Calculated properties

According to r2SCAN, scandium-doped ZrO₂, monoclinic P21/c polymorph, 12.5% cation-site substitution, 3.12% of O sites vacant as compensation (-2% biaxial strain relative to the polar phase's (001) plane, lowest-energy orientation for this phase, one Zr₂₈Sc₄O₆₂ SQS cell) (remark: not checked against measurements) has a mean static permittivity (at fixed strain) of 18.3, a static permittivity normal to the film (at fixed strain, with its long axis along the film's normal and its twofold axis in the film's plane) of 16.3, a mean optical permittivity of 4.76, a lowest principal static permittivity (at fixed strain) of 15.9, a middle principal static permittivity (at fixed strain) of 19.4 and a highest principal static permittivity (at fixed strain) of 19.7. At the HSE06 level, the polar Pca2₁ phase of Hf₀.₅Zr₀.₅O₂ with 6.25 cat.% Y and Cl on 3.12% of anion sites (zero pressure, one Hf₁₅Zr₁₅Y₂O₆₂Cl₂ SQS) shows a mean static permittivity (at fixed strain) of 23.4, a static permittivity along the long axis a (at fixed strain) of 20.3, a static permittivity along b (at fixed strain) of 24.8 and a static permittivity along the polar axis c (at fixed strain) of 25.1. At the PBEsol level, a perovskite SrTiO₃/CaTiO₃ (001) superlattice (3 and 1 cation planes in turn, stress-free, space group Pmc21, pseudocubic axes a ≤ b, single domain at 0 K and fixed strain) (remark: the same calculation in r2SCAN+rVV10 missed its lab check; a very soft mode makes the permittivity uncertain normal to the layers; functionals disagree over twofold along one direction; the cell is polar, so this may be a frozen ferroelectric's response; omits the quantum motion that keeps real SrTiO3 non-polar) shows a mean static permittivity of 382, a static permittivity normal to the layers of 710, a static permittivity along a of 220, a static permittivity along b of 220 and a static permittivity along c of 710. At the LDA level, anatase-type TiO₂ with Ti-site co-doping by 1 Y and 1 Sb per 16 formula units (lowest-energy arrangement identified, zero stress, space group C2, ideal anatase setting with a ≤ b, monodomain, clamped (constant-strain) response at 0 K) (remark: the same calculation in r2SCAN+rVV10 missed its lab check; the cell is polar, so this may be a frozen ferroelectric's response) shows a mean static permittivity of 55.9, a static permittivity along a of 71.8, a static permittivity along b of 71.8 and a static permittivity along c of 24.2. According to r2SCAN+rVV10, polar orthorhombic (Pca21) Hf0.5Zr0.5O2 with Mg on 6.25% of the cation sites and W on 6.25% of the cation sites (stress-free, one quasi-random Hf14Zr14Mg2W2O64 cell) has a mean static permittivity (at fixed strain) of 23.7, a static permittivity along the long axis a (at fixed strain) of 20.5, a static permittivity along b (at fixed strain) of 25.6 and a static permittivity along the polar axis c (at fixed strain) of 25.2. At the PBEsol level, perovskite-type BaZrO₃ in which cadmium replaces 1 of the barium atoms in 8 formula units (stress-free, space group Pm, pseudocubic axes a ≤ b ≤ c, single domain at 0 K and fixed strain) (remark: the same calculation in r2SCAN+rVV10 missed its lab check; the cell is polar, so this may be a frozen ferroelectric's response) shows a mean static permittivity of 41.7, a static permittivity along a of 43.9, a static permittivity along b of 39.5 and a static permittivity along c of 41.6. At the PBEsol level, monoclinic P21/c ZrO₂ with 3.12% anion-site C doping and 3.12% of O sites vacant for charge compensation (Zr₃₂C₂O₆₀ cell at its equilibrium lattice parameters) shows a mean static permittivity (at fixed strain) of 20.6, a lowest principal static permittivity (at fixed strain) of 18.3, a middle principal static permittivity (at fixed strain) of 21.6 and a highest principal static permittivity (at fixed strain) of 21.9. According to r2SCAN+rVV10 with PBEsol's Born charges and ε∞, the perovskite phase of KTaO₃ ((111) film at +2% biaxial strain, space group Cm, pseudocubic axes a ≤ b ≤ c, single domain at 0 K and fixed strain) (remark: this method missed its lab check; functionals disagree over twofold along one direction; functionals disagree on how polar it is; the cell is polar, so this may be a frozen ferroelectric's response; the soft mode is very sensitive to the pseudopotentials) has a mean static permittivity of 195, a static permittivity normal to the film of 143, a static permittivity along a of 241, a static permittivity along b of 241 and a static permittivity along c of 103. At the LDA level, monoclinic HfO₂ (P21/c) alloyed with Ba and W at 6.25% and 6.25% of the metal sites, respectively (zero pressure, one Hf₂₈Ba₂W₂O₆₄ SQS) shows a mean static permittivity (at fixed strain) of 21.5, a lowest principal static permittivity (at fixed strain) of 17.3, a middle principal static permittivity (at fixed strain) of 21.3 and a highest principal static permittivity (at fixed strain) of 25.9. According to r2SCAN+rVV10, polar orthorhombic (Pca21) Hf0.5Zr0.5O2 with La on 6.25% of the cation sites and W on 3.12% of the cation sites (stress-free, one quasi-random Zr15Hf14La2WO64 cell) has a mean static permittivity (at fixed strain) of 25.2, a static permittivity along the long axis a (at fixed strain) of 21.7, a static permittivity along b (at fixed strain) of 27.8 and a static permittivity along the polar axis c (at fixed strain) of 26.3. At the r2SCAN level, titanium-doped tetragonal-phase Hf₀.₇₅Zr₀.₂₅O₂ (P42/nmc), doping level 6.25% of cation sites (zero pressure, one Hf₂₃Zr₇Ti₂O₆₄ SQS) (remark: the same calculation in r2SCAN+rVV10 missed its lab check; the tetragonal cell is distorted, and is tetragonal only on average; the cell is held, and may deform if free; linear only in small fields) shows a mean static permittivity (at fixed strain) of 58.6, a lowest principal static permittivity (at fixed strain) of 18.8, a middle principal static permittivity (at fixed strain) of 65.4 and a highest principal static permittivity (at fixed strain) of 91.7. According to r2SCAN, polar o-ZrO₂ co-doped on the cation sublattice with Al (3.12%) and V (3.12%) (zero pressure, one Zr₃₀AlVO₆₄ SQS) has a mean static permittivity (at fixed strain) of 29.5, a static permittivity along the long axis a (at fixed strain) of 23.2, a static permittivity along b (at fixed strain) of 32.2 and a static permittivity along the polar axis c (at fixed strain) of 33.0. At the r2SCAN+rVV10 level, monoclinic (P21/c) Hf0.25Zr0.75O2 with Sc on 12.5% of the cation sites and compensating vacancies on 3.12% of the O sites (stress-free, one quasi-random Zr21Hf7Sc4O62 cell) shows a mean static permittivity (at fixed strain) of 18.4, a lowest principal static permittivity (at fixed strain) of 15.7, a middle principal static permittivity (at fixed strain) of 19.3 and a highest principal static permittivity (at fixed strain) of 20.1. According to r2SCAN, polar orthorhombic (Pca21) Hf0.5Zr0.5O2 with La on 12.5% of the cation sites and Mo on 6.25% of the cation sites (stress-free, one quasi-random Hf13Zr13La4Mo2O64 cell) has a mean static permittivity (at fixed strain) of 29.5, a static permittivity along the long axis a (at fixed strain) of 22.2, a static permittivity along b (at fixed strain) of 34.1 and a static permittivity along the polar axis c (at fixed strain) of 32.1. At the HSE06 level, monoclinic ZrO₂ (P21/c) alloyed with Ca and Nb at 6.25% and 12.5% of the metal sites, respectively (zero pressure, one Zr₂₆Nb₄Ca₂O₆₄ SQS) shows a mean static permittivity (at fixed strain) of 20.7, a lowest principal static permittivity (at fixed strain) of 16.9, a middle principal static permittivity (at fixed strain) of 21.6 and a highest principal static permittivity (at fixed strain) of 23.7. According to r2SCAN+rVV10 with PBEsol's Born charges and ε∞, perovskite-type SrHfO₃ in which tin replaces 2 of the hafnium atoms in 8 formula units (monodomain at 0 K and constant strain, one unstressed quasi-random configuration, SG P21/m, pseudocubic lattice parameters a ≤ b ≤ c) (remark: this method missed its lab check) has a mean static permittivity of 23.6, a static permittivity along a of 24.7, a static permittivity along b of 23.1 and a static permittivity along c of 23.1.